Formula & Symmetry & System & Theory & Remark & Result & expt. \\
\hline
hexagonal InAlSn4P2 & P-6m2 & - & vdW-DF2 & doubtful: it includes the strain energy of another functional's geometry & ΔEf 0.31 eV atom⁻¹ & - \\
Hf2Te2P & - & sheet & WC & - & density of states N(E) averaged over approximately EF ± 0.2 eV 0.330 states/eV per atom & - \\
GeSi3 & P3m1 & at 0.5 GPa & revPBE & - & calculated Eg^dir 0.633 eV & - \\
cubic TlSe & Pm-3m & - & PBE & - & density of states N(E) averaged over approximately EF ± 0.2 eV 0.918 states/eV per atom; average vF 4.996 10⁵ m/s; energy relative to the I4/mcm phase 197.8 meV per atom & - \\
orthorhombic FeRhPtAl & Pmmm & - & PBEsol & - & net magnetization 0.94 μB per atom & - \\
orthorhombic W2C & - & - & MACE-MPA-0 (machine-learned potential) & - & ΔEf -0.07 eV atom⁻¹ & W2C (P-3m1): formation enthalpy = -26.4 kJ/mol, or -0.0912 eV/atom (298 K) \\
rhombohedral GaAlPSb & R3m & - & PBE & - & volume per atom 25.6 Å3/atom & - \\
Na2TaNbO6 & R3 & -1.5% biaxial strain in the (0001) plane & r²SCAN & - & ΔE vs. the undeformed cell 4.380 meV per atom; average in-plane stress (tensile positive) -4.098 GPa & - \\
monoclinic TaPt2Se6 & C2/m & - & r²SCAN+rVV10 & doubtful: it includes the strain energy of another functional's geometry & ΔEf -0.52 eV atom⁻¹ & - \\
tetragonal GaAlAs2 & P-4m2 & -1.5% (001) biaxial strain & HSE06@PBE & - & calculated Eg 1.93 eV & - \\
orthorhombic TaTiGe2 & Immm & - & MACE-MPA-0 (machine-learned potential) & - & Voigt–Reuss–Hill shear modulus 62.74 GPa; isotropic Young's modulus in the Voigt–Reuss–Hill (VRH) scheme 168.0 GPa; maximum phonon frequency at Γ (simulation cell) 256.9 1/cm; Poisson's ratio (Voigt–Reuss–Hill average) 0.339; longitudinal wave velocity of the polycrystalline aggregate 5.232 km s⁻¹; transverse sound velocity vt of the polycrystalline aggregate 2.583 km s⁻¹ & - \\
Hf2Ti3N5 & C2/m & +1% biaxial strain in the (001) plane & r²SCAN & - & volume per atom 10.6 Å3/atom & - \\
orthorhombic WGeSi & Cmcm & - & PET-OMAD-S (machine-learned potential) & - & volume per atom 14.1 Å3/atom & - \\
MoW3O8 & - & sheet & LAK & - & directionally averaged hole effective mass (harmonic mean) 0.793 m_e & - \\
orthorhombic Mo2Ru5Co & Amm2 & -1% (010) biaxial strain & PBE & - & length of lattice vector a 4.264 angstrom; lattice constant b 5.490 angstrom; lattice parameter c 9.331 angstrom; mass density 11.50 g/cm³; avg. NN distance rNN 2.636 angstrom; min. Ru–1NN distance 2.620 angstrom & - \\
body-centered cubic Al & - & - & EAM (force field) & - & energy with respect to the hexagonal close-packed structure 33.97 meV per atom & - \\
Pd2Ni2SiGe3 & Pm & -1.5% biaxial strain in the (001) plane & PET-OMat-S (machine-learned potential) & - & volume per atom 14.7 Å3/atom & - \\
orthorhombic Ca3CdO4 & Cmmm & uniaxial strain ∥ [100]: -1.5% & PET-OMAD-S (machine-learned potential) & - & lowest zone-center optical phonon frequency (negative if imaginary) 110.5 1/cm & - \\
trigonal Ti2Se3Te & P-3m1 & - & PBE+D3(BJ) & - & ΔEf -1.01 eV atom⁻¹ & - \\
orthorhombic WMo2ReSe8 & Pmm2 & - & GFN1-xTB (tight binding) & doubtful: it relaxed to a cell whose proportions differ from the given one's by over 8%; without LO-TO splitting & highest optical phonon frequency at Γ 298 1/cm & - \\
monoclinic CsNaGe2Br6 & Pm & - & PBEsol & - & ΔEf -1.14 eV atom⁻¹ & - \\
AuHO2 & - & sheet & PBE & - & lowest zone-center optical phonon frequency (negative if imaginary) 229.6 1/cm & - \\
tetragonal Fe5Co2Pt2Pd & P4/mmm & - & PET-OMat-S (machine-learned potential) & - & compression modulus 180 GPa & - \\
rhombohedral BiRuLa2O6 & R3 & - & SCAN & - & net magnetization 0.10 μB per atom & - \\
anti-CdCl2-type Cs2O & R-3m & +2.4% (0001) biaxial strain & PET-MAD-S 1.6 (machine-learned potential) & doubtful: it relaxed to a cell whose proportions differ from the given one's by over 8% & lowest zone-center optical phonon frequency (negative if imaginary) 55.58 1/cm & - \\
LuScSi2O7 & C2 & +3.6% biaxial strain in the (100) plane & PBEsol & doubtful & directionally averaged hole effective mass (harmonic mean) 3.552 m_e & - \\
trigonal WMo2VS8 & P3m1 & +3% strain along the [11-20] axis, no transverse cell relaxation & PBE+D3(BJ) & - & net magnetization 0.07 μB per atom & - \\
trigonal In3AlN4 & P3m1 & - & PBEsol & - & calculated Eg 0.22 eV & - \\
tetragonal Ba2HfPbO6 & P4/mmm & +0.75% (001) biaxial strain & PBEsol & doubtful & directionally averaged hole effective mass (harmonic mean) 0.839 m_e & - \\
monoclinic PtNi3Si4 & Pm & - & PBE & - & ΔEf -0.54 eV atom⁻¹ & - \\
trigonal CV2 & P-3m1 & - & LDA & doubtful: it includes the strain energy of another functional's geometry & ΔEf -0.52 eV atom⁻¹ & CV2 (phase not stated): formation enthalpy = -147.28 kJ/mol, or -0.50881 eV/atom (298 K) \\
orthorhombic ZrTiGe2Si2 & F222 & - & PBEsol & - & volume per atom 15.9 Å3/atom & - \\